| compound | symmetry | case | functional | wavenumber of the lowest-lying optical phonon at the Brillouin zone centre (negative if imaginary) [cm⁻¹] |
|---|---|---|---|---|
| ScAlO3 | R3m | - | MACE-MPA-0 (machine-learned potential) | -67.65 |
| In2AlPSb2 | P3m1, trigonal | with the lattice vectors of In2GaPSb2 | PBE | 37.59 |